r²SCAN+rVV10 predicts that SrCuGe2O6 (space group C2/c) has a theoretical band gap of 0.93 eV.
r²SCAN+rVV10 predicts that CuNi(CN2)2 (space group P2_1/c) has a theoretical band gap of 0.00 eV.
hybrid DFT (HSE06) gives K2TlVS4 (space group I-42m) a theoretical band gap of 2.56 eV.
HSEsol predicts that SrAgAs (space group P6_3/mmc) has a theoretical band gap of 0.40 eV.